Computed values

Calculations on Bi replacing Sb (site 3 of 4) in Ge2Sb4SeTe7 (space group Pm, No. 6) (1 of 8 replaced) with r²SCAN+rVV10 yield a cell parameter a of 7.295 Å, a lattice parameter b of 4.222 Å, a c-axis length of 14.19 Å, a mean dopant-site bond length (CN = 6) of 3.101 Å and an atomic volume change ΔΩ/Ω0 of 0.572 %.

Calculations on a (110)-oriented Ti2FePt surface (space group P4/mmm, No. 123) (film thickness 4.0 Å) with DFT-PBEsol yield a density of states within about 0.2 eV of the Fermi energy of 0.875 states/eV per atom.